Simulation summary

rSCAN predicts that Hf2TiVO8 [P2/m, No. 10] (+4.5% shear strain between [001] and [010]) has a net magnetic moment μ of 0.08 Bohr magnetons per atom.

HSE gives Zn2GeHfO6 [R3] (+1.6% biaxial strain in the (0001) plane, other dimensions held) a calculated min. direct gap of 4.491 eV.

GGA-PBE gives HfZr2O6 [P-3m1, No. 164] an orientationally averaged effective hole mass (harmonic average) of 0.722 m_e.

PET-OMAD-S (machine-learned potential) predicts that In4Ga2PSb5 [P3m1, No. 156] has a V/N of 30.9 A^3/atom.

GGA-PBE gives a two-dimensional (2D) nanosheet of NiSb2Te4 (+2% biaxial strain in its plane) a density of electronic states g(E) within roughly 0.2 eV on either side of the Fermi level of 0.916 states/eV per atom, a strain energy per atom of 5.805 meV/atom and a mean in-plane stress (σ_xx + σ_yy)/2 (negative in compression) of 1.874 N/m.

r²SCAN gives CaMg14Nb [P-6m2, No. 187] (remark: doubtful: it includes the strain energy of another functional's geometry) an E_f of 0.10 eV per atom.

GGA-PBEsol predicts that MnP-type PtSi has a lattice parameter a of 5.573 Å, a unit-cell edge length b of 3.609 Å, a c of 5.923 Å, a crystal density of 12.44 g/cm³, an average nearest-neighbor distance of 2.422 Å and a minimum distance from Pt to its nearest neighbors of 2.422 Å. Experimentally, it has a = 5.93 Å (oP8, on the paper's own axes) and a density of 12.4 g/cm³ (MnP type).

MACE-MPA-0 (machine-learned potential) predicts that Zn3Ga2O6 [R3m, No. 160] (+3% shear strain between [11-20] and [1-100]) has a strain energy per atom of 1.178 meV/atom and a shear stress τ of 1.084 GPa.